Crystal & Symmetry & Functional & Result \\
\hline
hexagonal CaYPt & P6̄2m, No. 189 & DFT (r2SCAN) & average Bader volume of Ca 15.2 Å3; average Bader volume of Y 18.6 Å3; average Bader volume of Pt 43.2 Å3 \\
TiNi2Pd & P4/mmm & DFT (r2SCAN) & average Bader volume of Ti 9.1 Å3; average Bader volume of Ni 12.4 Å3; average Bader volume of Pd 16.3 Å3 \\